HfSi2O6 (space group C222), at 20 GPa; mBJ; calculated Eg 4.6 eV
Nb2MnIr3 (space group Cmmm, orthorhombic), spin-parallel state; HSE06; calculated Eg 0.0 eV
Co2Pt (space group Cm, monoclinic); BEEF-vdW; cell volume per atom 13 Å³ per atom
Ba2Cu6In (space group P-3m1); r²SCAN+D4+SOC; formation energy 0.1 eV atom⁻¹
Hg2PbSiAs4 (space group I-42m); HSE06; calculated Eg 0.0 eV
MnPt3O6 (space group Cmmm, orthorhombic); HSE06 (remark: not the ground state); calculated Eg 1.3 eV
ZrNbP2 (space group P-6m2, hexagonal), at 5 gigapascals; OFR2; N(E) within ~0.2 eV of EF 0.615 states/eV per atom; ⟨vF⟩ 3.531 10⁵ m/s
HfV2SiC4 (space group P3m1, trigonal); HSE06; N(E) within ~0.2 eV of EF 0.208 states/eV per atom